First-principles data

compound & space group & case & theory & remark & volume [A^3/atom] \\
\hline
In4BP5 & I-4m2 & - & SCAN+rVV10 & - & 22 \\
MgTaPd2 & Cmmm & - & PET-MAD-S 1.6 (machine-learned potential) & - & 16 \\
Ba2Zn2PBiO & Cm & - & r²SCAN & - & 24 \\
Ta3Zn & Pm-3n & - & vdW-DF-cx & - & 17 \\
Pd4Ag2AlZn & P4/mmm & - & rMS-RPBEl & - & 15 \\
SrAuGe3 & I4mm & - & HSE06 & - & 22 \\
MgCd3S3Se & Pmmm & +0.75% biaxial strain parallel to (100) & PET-MAD-S 1.6 (machine-learned potential) & - & 20 \\
Ag4Au4Al & Cm & - & HSE06 & - & 17 \\
MgZnSSe & Pm & - & PET-MAD-S 1.6+D3(BJ) (machine-learned potential) & - & 22 \\
Zr4CrMn3 & P4/mmm & - & GGA-PBEsol & doubtful & 16 \\
Rb2CrCl2Br2 & I4/mmm & opposite spins on successive (101) layers & GGA-PBEsol & - & 29 \\
V3Pt5 & P4/mmm & - & HSE06 & - & 14 \\